Simulation summary

SnTaS4 (space group #12) by r2SCAN+rVV10 (remark: metallic, and in good metals electrons carry most of the heat) => bulk/shear modulus ratio 1.45, longitudinal speed of sound 3.60 km s⁻¹, transverse sound velocity 2.16 km s⁻¹, Debye sound velocity vD 2.39 km s⁻¹, θ_Debye 254 K, κ_min 0.56 W/mK
half-Heusler ZrCoAs by DFT-r2SCAN => electron density-of-states effective mass 6.2 m_e, conduction band effective density of states Nc at room temperature 3.9e+20 cm^-3, gap to the next-higher conduction band 0.85 eV, mh 1.3 m_e, m*_DOS,h 5.2 m_e, valence-band effective DOS at room temperature 3e+20 cm^-3
RbKIn2Br4 (space group P2/m) by r2SCAN+rVV10 => 5p-projected electron count per In site in the occupied bands 0.8, 4p-projected electron count per Br site in the occupied bands 5.6, centroid of the occupied Br 4p PDOS (E_VBM = 0) -2.13 eV
BaMgZn2Ge2 (space group P-3m1) by DFT-r2SCAN => ε1 at 633 nm 19, imaginary part of the dielectric constant at a wavelength of 633 nm 19